crystal, space group, case, functional, remark, result
4H-SiC (P63mc) with Tl on 2.78% of the C sites (1.3×10²¹ cm⁻³), -, "periodic array of neutral dopants, site beside 4 Si (hexagonal), at the undoped r2SCAN lattice, site symmetry 3m", r²SCAN, "not checked against measurements; another form is close in energy, and other methods may prefer it", ⟨Δa/a⟩ expected on full cell relaxation 1.055 %; lattice strain Δc/c₀ at zero stress 1.308 %; lattice strain perpendicular to the c axis upon cell relaxation 0.928 %; lattice strain Δa/a_0 normalised by the number of dopant atoms per unit volume 7.85 Å^3; calculated ΔE_g from dopant-induced strain only -0.017 eV
alpha-Al2O3, -, "yttrium at the aluminum position paired with chlorine at the oxygen position, charge +2, spin 1/2, about C1 symmetry, nucleus: Al with 5 O at 1.78 to 2.02 Å, 2.37 Å from the atom with the most spin", HSE, the isotropic part lacks core polarization, ²⁷Al isotropic hyperfine coupling constant -15.0 MHz; axial part b of the aluminum-27 hyperfine interaction (A∥ = A_iso + 2b) 0.37 MHz
bare monoclinic ZrO2(-111), -, "Al atom (bonded to 2 C and Cl, and to O of the surface) of intact adsorbed AlMe2Cl, coverage 0.75 per nm²", PBEsol ΔSCF on r2SCAN+rVV10 geometries, not checked against measurements, shift in Al 2p3/2 binding energy from that of Al bonded to 2 C and Cl in gas-phase dimethylaluminum chloride (DMAC) -2.24 eV
hexagonal AlN (P63mc) in which Si substitutes for 1.39% of the Al (dopant concentration 6.7×10²⁰ cm⁻³), -, "neutral dopants repeated periodically, r2SCAN lattice constants of the undoped host, site symmetry m (C_s), SOC neglected", r²SCAN, "not checked against measurements; another form is close in energy, and other methods may prefer it; one dopant per cell can't show mixed charge states", no. of free carriers per dopant (host conduction or valence band) 0.00
c-BN, -, "silicon at the boron position paired with silicon at the boron position, charge +1, spin 1/2, about C2v symmetry, nucleus: B with 4 N at 1.53 to 1.58 Å, 2.55 Å from the atom with the most spin, mean of 2 alike", HSE, in a test radical the isotropic part was over 25% off the all-electron value, principal ¹¹B hyperfine coupling constant of smallest magnitude 6.45 MHz; boron-11 HFC principal value (second largest in magnitude) 6.64 MHz; ¹¹B hyperfine tensor eigenvalue of largest magnitude 11.1 MHz; core polarisation term of the ¹¹B isotropic HFCC 0.80 MHz
reaction Ru(PhEt)(chd)* → Ru(PhEt)* + chd* on Ru(0001) precovered with 3.8 NH per nm², -, "1.59 nm² cell, PhEt: ethylbenzene, chd: 1,3-cyclohexadiene", RPBE//rev-vdW-DF2, "the path may rise further; only an estimate, as no saddle converged", transition-state energy relative to the gas-phase reactant 2.73 eV
the reaction HCOOH* → HCOO* + H* on Mo(321) precovered with 3.6 N(CH3)2 per nm², -, 1.11 nm² cell, RPBE//rev-vdW-DF2, -, "activation barrier relative to the adsorbed reactant 0.55 eV; E_TS − E(separately adsorbed products) 1.94 eV; TS energy shift, covered minus clean surface, gas-referenced 0.44 eV"
amorphous indium gallium zinc oxide with an atomic ratio of In:Ga:Zn = 4:2:3, -, "O atom (bonded to 4 Zn; 2.75 Å from the defect) at an O vacancy with one H 3.7 Å away (charge -1; as H on metal; the missing O was bonded to 1 In, 1 Ga and 2 Zn; the metals nearest to the vacant site are Zn at 1.6 Å, In at 2.0 Å, In at 2.2 Å, Zn at 2.3 Å and Ga at 3.0 Å)", LAK on r2SCAN geometries, "such values missed their lab check; a learned potential made the glass; it may ionize in a larger cell; metals trap two of the electrons, and in HSE06 such forms are almost never as stable as charge +1", ¹⁷O quadrupolar coupling constant C_Q 0.40 MHz
near-interface Al vacancy in Al2O3/Al0.25Ga0.75N(0001), -, "d = 6.0 Å from interface 1 into Al0.25Ga0.75N, (0001) Ga-face of Al0.25Ga0.75N abutting Al2O3, NN: 4 N", HISS, one site in one model; the defect moves or rebonds away from this site; the same calculation in HSE06 missed its lab check, thermodynamic charge-state transition energy (+4/+3) from the valence band top of Al0.25Ga0.75N 0.61 eV; thermodynamic charge-state transition energy (+3/0) from the valence band top of Al0.25Ga0.75N 1.37 eV
HfZrO4, Pc, "silver at the hafnium position, polar orthorhombic phase, Hf and Zr in alternate (001) planes, charge 0, spin 1/2, about C1 symmetry, nucleus: Hf with 7 O at 2.09 to 2.25 Å, 3.79 Å from the atom with the most spin", r2SCAN on HSE06 geometries, -, site spin magnetisation (Voronoi-cell integration) 0.001 electrons
O vacancy near the a-Al2O3/monolayer-MoS2 interface, -, "site in the amorphous Al2O3 film, 3.8 Å off interface 2, CN = 3 (Al)", TASK, one site in one model; shallow levels aren't counted; a nearby site is lower; a lower state of another sort isn't counted; a lower structure may be missing, lowest-energy charge state throughout the monolayer MoS2 gap 2 e
hydroxylated β-Ga2O3(010) at a terminal OH coverage of 5.8 nm⁻² and a bridging OH coverage of 5.8 nm⁻², -, "Al atom (in C4H10AlO; bonded to O and C, and to 3 O of the surface) of the adsorbed product of the step O-H* + AlMe2(OiPr) → O-AlMe(OiPr)* + CH4, surface concentration Γ = 0.73 nm⁻²", HSE06 ΔSCF on r2SCAN+rVV10 geometries, not checked against measurements; the product may have lower forms, Al 2p3/2 core-level shift relative to Al bonded to O and 2 C in gas-phase AlMe2(OiPr) -0.51 eV
Si, Fd-3m, "Tl on Si's site at the Frank partial of interstitial type, Burgers vector 1/3⟨111⟩, line along ⟨110⟩, fault plane (111), core structure: 5/7 ring, with every atom fourfold, one defect per 15.4 Å of line", HSE06 on r2SCAN geometries, the same calculation in r2SCAN missed its lab check, binding energy to the dislocation (positive = attractive) at a Fermi level 0.19 eV above the VBM 2.00 eV; binding energy to the dislocation (positive = attractive) at a Fermi level 0.8 eV above the VBM 1.06 eV
Cr(001)/P4mm-PbZr0.5Ti0.5O3(001)/Cr(001) junction in short circuit, -, "17 cation planes thick, ending in (Zr,Ti)O2, ordered alloy, bcc Cr strained to fit the film, abrupt single-domain model", PBEsol on r2SCAN+rVV10 geometries, "the same calculation in HSE06 missed its lab check; carriers spilled into the film in r2SCAN+rVV10, so barriers and fields reflect a pinned band edge, not the interface", electron injection barrier at the electrode from which the polarization points away 0.47 eV; electron injection barrier at the electrode to which the polarization points -0.10 eV; Schottky barrier for holes Φ_Bp (P away from the contact) 1.93 eV; hole SBH at the interface on the head side of the polarization vector 2.50 eV
bare monoclinic-phase HfO2 (-111) substrate, -, "Br atom (in Br3Si; bonded to Si, and to Hf of the surface; one of 2 alike) of reacted SiBr4 (split into Br3Si (on Hf and O) and Br (on Hf)), surface concentration Γ = 0.76 nm⁻²", r2SCAN ΔSCF on r2SCAN+rVV10 geometries, not checked against measurements; other products may be lower, Br 3d5/2 BE shift (reference: Br attached to Si in SiBr4 vapor) -0.65 eV; initial-state contribution to the Br 3d5/2 core-level shift relative to Br bonded to Si in gas-phase SiBr4 0.44 eV; final-state contribution to the Br 3d5/2 core-level shift relative to Br bonded to Si in gas-phase SiBr4 -1.09 eV
MgO, Fm-3m, "Pb on Mg's site, net spin 0 μB at charge +2 and 1 μB at charge +1", DD-r2SCAN, "from an extrapolated curve; such barriers missed their lab check, and real ones can be far lower", "classical activation energy for electron capture at charge +2, from the CC diagram 1.39 eV"
solid Zr(C8H13O3)4 (C8H13O3 has SMILES CC([O-])=CC(=O)OC(C)(C)C), -, "molecular crystal, SG I41/a, 2 f.u./primitive cell", PBE0-D4//rev-vdW-DF2, "the same calculation in rev-vdW-DF2 missed its lab check on differences between like compounds; melting and decomposition are ignored; this method overstates metal-organics' vapor pressures, on average over tenfold; a very soft mode may overstate the entropy and pressure", decimal logarithm of the saturated vapour pressure in Pa at 25 °C -6.8; decimal logarithm of the saturated vapour pressure in Pa at 300 °C 6.7
amorphous SiO2 bearing 4.1 fluorine atoms per square nanometer, -, "surface O atom (bonded to 2 Si, and to Hf of the adsorbate; 2.0 Å below the adsorbate-free surface's top heavy atom; one of 2 alike) beside intact adsorbed HfF4, surface concentration Γ = 0.69 nm⁻²", PBEsol ΔSCF on r2SCAN+rVV10 geometries, "its lab check passed, but had no case like this; one small patch, and a learned potential made the glass; the surface is metastable, as it has a lower form", BE(O 1s) relative to E_vac of the surface prior to adsorption (single-line experimental calibration) 539.13 eV; E_B(O 1s) − E_B(substrate O 1s) 0.35 eV
the aqueous cleavage of the Si-Si bond of SiH2(SiH3)-SiH3 (a cluster model of silicon) by HF, -, "1 further explicit water, etchant at 1 mol/L, associative path", r2SCAN-D4/SMD//B3LYP-D4, this method missed its lab check, "overall free-energy barrier ΔG‡ (25 °C, largest climb from the reactants or any earlier minimum) 149.6 kJ/mol; log10 of the pseudo-first-order Eyring rate constant per bond in s⁻¹ at 25 °C and 1 mol/L etchant -13.4"
C-type Y2O3, -, "interstitial hydrogen atom paired with zirconium at the yttrium position, charge 0, C1 symmetry, local vibrational mode: the 2nd highest of 3", RPBE at r2SCAN's lattice, -, ν_harm 1082 1/cm
reaction Ir(EtCp)(CO)2* → Ir(CO)2* + (EtCp)* on Ir(111) precovered with 1.9 (EtCp) per nm², -, supercell area of 1.61 nm², rev-vdW-DF2, "this method missed its lab check on clean surfaces' barriers; an adsorbate's ring lies on the surface, and has nearly left its metal; the barrier may be too high, as the path starts above the reactants' lowest state", activation barrier relative to the adsorbed reactant 0.73 eV
amorphous In-Ga mixed oxide with a molar In-to-Ga ratio of 1:1, -, "random atom, undefected", r2SCAN ΔSCF, not checked against measurements; a learned potential made the glass, "O 1s ⟨ΔE_b⟩ over 64 sites (zero at the mean O binding energy of the film without defects) 0.04 eV; O 1s core-level shift (CLS) from the mean O 1s BE of the defect-free film, minimum across 64 sites -1.23 eV; O 1s binding energy minus its mean over O atoms in the defect-free film, highest of 64 sites 1.05 eV; 1-sigma scatter of the oxygen 1s core-electron binding energy shift (ΔCEBE) across 64 sites 0.45 eV; relative O 1s binding energy (O mean in the defect-free film set to zero), mean across the 15 sites with 2 In + 1 Ga coordination -0.19 eV; relative O 1s binding energy (O mean in the defect-free film set to zero), mean across the 12 sites with 2 In + 2 Ga coordination 0.35 eV"
V_O in amorphous Al-Sn-Zn-O (Al:Sn:Zn = 1:2:4 at. ratio), -, site mean, DD-PBE0 + transition-state theory with r2SCAN prefactors, a learned potential made the glass; not checked against measurements; in r2SCAN it would probably ionise first at most sites; a larger cell would probably lower r2SCAN's barrier at some sites, "order of magnitude (log10) of the per-second rate of the vacancy's lowest-barrier move at 100 °C, charge state 0 -7.5; order of magnitude (log10) of the per-second rate of the vacancy's lowest-barrier move at 250 °C, charge state 0 -1.5; order of magnitude (log10) of the per-second rate of the vacancy's lowest-barrier move at 400 °C, charge state 0 1.9"
pristine (111) facet of Ni, -, "ordered monolayer of the thiol C6HF5S (R-SH → RS* + ½ H2, R = pentafluorophenyl)", rev-vdW-DF2, "not checked against measurements; a small difference, which magnifies errors; at one density or more, a lower structure may have been missed", grafting energy per additional molecule between grafting densities of 2.75 and 3.21 nm⁻² (negative = favourable) -2.1 eV